Calculations on AgMg2AlS4 (silver magnesium aluminum sulfide) in I-42m with r2SCAN meta-GGA yield an Ag RMS displacement per axis at 298 K of 0.157 Å, a Mg RMS displacement per axis at 298 K of 0.114 Å, an Al RMS displacement per axis at 298 K of 0.098 Å and a S RMS displacement per axis at 298 K of 0.106 Å.